DFT results

At the HSE06 level, TcCrYNaO6 in P21 (remark: the magnetic order is undecided) shows a largest site-resolved magnetic moment of 2.33 μB, a magnetization of 0.11 T and an energy of the lowest non-ferromagnetic order relative to the ferromagnetic state of -52 meV per magnetic atom. According to r2SCAN, Ba3Y4O9 in R3 has a total magnetic moment per atom of 0.0 Bohr magnetons per atom. According to r2SCAN, the titanium niobium nitride Ti7Nb2N9 in R-3m has an incompressibility of 305 GPa. According to r2SCAN, the iron gallium boride Fe4Ga2B in I4/mcm has an E_f of -0.1 eV per atom.